When MoSiGe (P3212, no. 153) is calculated with HSE06 hybrid DFT, the cell length a is 4.674 angstrom, the c lattice constant is 6.652 angstrom, the ρ is 7.785 g/cm3, the mean nearest-neighbour (NN) spacing is 2.590 angstrom, the shortest Si–neighbor distance in the first coordination shell is 2.589 angstrom and the longest Si–neighbour distance in the first coordination sphere is 2.711 angstrom. When ScGaN2 (R-3m, no. 166) is calculated with r2SCAN meta-GGA, the cell length a is 3.119 angstrom, the c lattice constant is 14.87 angstrom, the ρ is 5.676 g/cm3, the mean nearest-neighbour (NN) spacing is 2.171 angstrom, the shortest Sc–neighbor distance in the first coordination shell is 2.217 angstrom and the longest Sc–neighbour distance in the first coordination sphere is 2.217 angstrom. We ran HSE06 hybrid DFT on Cu2InAlS4 (I-42m, no. 121) ([001] axis strained uniaxially by -4.5%) and found that its cell length a is 5.516 angstrom, its c lattice constant is 10.38 angstrom, its ρ is 4.177 g/cm3, its mean nearest-neighbour (NN) spacing is 2.304 angstrom, its shortest S–neighbor distance in the first coordination shell is 2.264 angstrom and its longest S–neighbour distance in the first coordination sphere is 2.479 angstrom. When HfZrCo2Zn (C2) is calculated with r2SCAN meta-GGA, the cell length a is 6.568 angstrom, the cell length b is 7.366 angstrom, the c lattice constant is 4.039 angstrom, the ρ is 9.762 g/cm3, the mean nearest-neighbour (NN) spacing is 2.456 angstrom and the mean interatomic distance between zinc and its 4 nearest neighbouring atoms is 2.477 angstrom. We ran r2SCAN meta-GGA on PtNiSi (P3m1, no. 156) ([1-100] axis strained uniaxially by +2.4%) and found that its cell length a is 3.917 angstrom, its c lattice constant is 6.203 angstrom, its ρ is 11.54 g/cm3, its mean nearest-neighbour (NN) spacing is 2.317 angstrom, its shortest Pt–neighbor distance in the first coordination shell is 2.381 angstrom and its longest Pt–neighbour distance in the first coordination sphere is 2.837 angstrom. We ran r2SCAN meta-GGA on Pb2Ge3C (Cm, no. 8) (P = 2 GPa) and found that its cell length a is 13.30 angstrom, its cell length b is 4.007 angstrom, its c lattice constant is 5.782 angstrom, its ρ is 7.660 g/cm3, its mean nearest-neighbour (NN) spacing is 2.249 angstrom and its shortest Ge–neighbor distance in the first coordination shell is 1.955 angstrom. When Na3TaS4 (I-42m, no. 121) is calculated with r2SCAN meta-GGA, the cell length a is 6.175 angstrom, the c lattice constant is 11.79 angstrom, the ρ is 2.793 g/cm3, the mean nearest-neighbour (NN) spacing is 2.464 angstrom and the mean nearest-neighbor distance dNN(S) is 2.278 angstrom. We ran r2SCAN+D3(BJ) on GeSnS3Te (P3m1, no. 156) (-1% (0001) biaxial strain) and found that its cell length a is 3.582 angstrom, its c lattice constant is 12.29 angstrom, its ρ is 5.046 g/cm3, its mean nearest-neighbour (NN) spacing is 2.564 angstrom, its shortest Sn–neighbor distance in the first coordination shell is 2.545 angstrom and its longest Sn–neighbour distance in the first coordination sphere is 2.545 angstrom.